DFT results

| formula | space group | system | method | remark | result |
|---|---|---|---|---|---|
| (NH)_S defect in isolated 1L 1T-SnS2 | - | - | DFT-HSE06 | the defect holds the carrier little better than the perfect sheet does; such values missed their lab check | transition level above valence band (+2/0) 0.08 eV; transition level below conduction band (+2/0) 2.45 eV; transition level relative to the vacuum level (+2/0) -7.37 eV |
| Se substitutional at the S site of freestanding single-layer GaS | - | - | dielectric-dependent range-separated hybrid r2SCAN | the defect holds the carrier little better than the perfect sheet does; such values missed their lab check | transition level above valence band (+1/0) 0.23 eV; transition level below conduction band (+1/0) 4.06 eV; transition level relative to the vacuum level (+1/0) -7.11 eV; transition level above valence band (0/-2) 4.44 eV; transition level below conduction band (0/-2) -0.14 eV; transition level relative to the vacuum level (0/-2) -2.90 eV |
| monoclinic hafnium oxide | No. 14 | W atom occupying a Hf lattice site (W_Hf), total magnetic moment 1 μB for q = +1 and 2 μB for q = 0 | DFT-HSE06 | - | transition level above valence band (+1/0) 3.48 eV; transition level below conduction band (+1/0) 2.24 eV |
| Si2ON2 | Cmc21 | Zr on Si's site | DD-RSH-CAM | less sure for a partly filled d or f shell; a charge may not be stable; the host's gap may be too wide | transition level above valence band (0/-1) 6.63 eV; transition level below conduction band (0/-1) 1.48 eV; transition level above valence band (-1/-2) 6.66 eV; transition level below conduction band (-1/-2) 1.45 eV |
| cubic BAs | F-43m | As on B's site next to interstitial H, in its lowest form at each charge | DFT-HSE06 | not checked against measurements | transition level above valence band (0/-1) 1.67 eV; pressure coefficient of the transition level's height above the valence band (0/-1) 2 meV/GPa; pressure coefficient of the transition level's depth below the conduction band (0/-1) -8 meV/GPa |
| B-tantalum pentoxide | - | Cr atom occupying a Ta lattice site (Cr_Ta) | DD-RSH-CAM | less sure for a partly filled d or f shell; this method missed its lab check | transition level above valence band (+1/0) 0.32 eV; transition level below conduction band (+1/0) 5.33 eV; transition level above valence band (0/-1) 1.27 eV; transition level below conduction band (0/-1) 4.38 eV; transition level above valence band (-1/-2) 2.37 eV; transition level below conduction band (-1/-2) 3.29 eV |
| 4H-silicon carbide | - | In atom occupying a Si lattice site (In_Si), at the h site of Si, total magnetic moment 1 μ_B for q = 0 and 0 μ_B for q = -1 | DFT-r2SCAN | this method missed its lab check | transition level above valence band (0/-1) 0.22 eV; transition level below conduction band (0/-1) 2.38 eV |
| zinc orthostannate (Zn2SnO4) | No. 91 | Sr atom occupying a Sn lattice site (Sr_Sn) | DD-RSH-CAM | the host's gap may be too wide | transition level above valence band (0/-1) 2.22 eV; transition level below conduction band (0/-1) 2.56 eV; transition level above valence band (-1/-2) 2.72 eV; transition level below conduction band (-1/-2) 2.06 eV |
| CuAu-ordered GaAlAs2 | P-4m2 | Ru on Al's site, an ordered alloy | DFT-HSE06 | less sure for a partly filled d or f shell; a charge may not be stable | transition level above valence band (-1/-2) 1.70 eV; transition level below conduction band (-1/-2) 0.15 eV |
| Al7BN8 | Cm | In on Al's site, an ordered alloy, on the 4b site with 4 N neighbours at a mean 1.90 Å | r2SCAN with HSE06 band edges | the host's gap may be too narrow | transition level above valence band (+2/0) 0.34 eV; transition level below conduction band (+2/0) 4.75 eV |
| β-Ga2O3 | C2/m | interstitial Mo | DFT-HSE06 | a lower state may be missing; less sure for a partly filled d or f shell; the host's gap may be too narrow; this method missed its lab check | transition level above valence band (+5/+4) 1.32 eV; transition level below conduction band (+5/+4) 2.91 eV; transition level above valence band (+4/+3) 2.82 eV; transition level below conduction band (+4/+3) 1.40 eV; transition level above valence band (+3/+2) 3.15 eV; transition level below conduction band (+3/+2) 1.07 eV |
| cubic indium arsenide | No. 216 | Fe interstitial (Fe_i) | r2SCAN+rVV10 with HSE06 band edges | a lower state may be missing; spin-orbit coupling matters here, and is left out; less sure for a partly filled d or f shell; this method missed its lab check | transition level above valence band (+2/+1) 0.41 eV; transition level below conduction band (+2/+1) 0.02 eV |
| Al7GaN8 | No. 8 | Mo interstitial (Mo_i), atomically ordered alloy | r2SCAN with HSE06 band edges | a lower state may be missing; the guest may have taken a host atom's site; less sure for a partly filled d or f shell; an unsure finite-size correction; the host's gap may be too narrow | transition level above valence band (+5/+3) 0.77 eV; transition level below conduction band (+5/+3) 4.46 eV |
| C-type Dy$_2$O$_3$ | - | Ge on the Dy site, 8a site, CN = 6 (O), d$_{avg}$ = 2.28 Å | DFT-HSE06 | the host's gap may be too narrow; this method missed its lab check; 4f levels left out | transition level above valence band (+1/-1) 3.78 eV; transition level below conduction band (+1/-1) 1.69 eV |
| intralayer Se interstitial in free-standing monolayer Janus 2H-WSSe | - | - | dielectric-dependent range-separated hybrid r2SCAN | the same atoms are lower as another defect; such values missed their lab check | transition level above valence band (+2/+1) 0.24 eV; transition level below conduction band (+2/+1) 2.53 eV; transition level relative to the vacuum level (+2/+1) -5.88 eV; transition level above valence band (+1/0) 0.68 eV; transition level below conduction band (+1/0) 2.09 eV; transition level relative to the vacuum level (+1/0) -5.44 eV |
| wurtzite gallium nitride | - | Ru atom occupying a Ga lattice site (Ru_Ga), charge-state-specific ground-state geometry | DFT-r2SCAN | the spin is unsure; one charge would lose its carrier to a band; not checked against measurements | transition level above valence band (0/-1) 2.58 eV; pressure coefficient of the transition level's height above the valence band (0/-1) 21 meV/GPa; pressure coefficient of the transition level's depth below the conduction band (0/-1) 15 meV/GPa |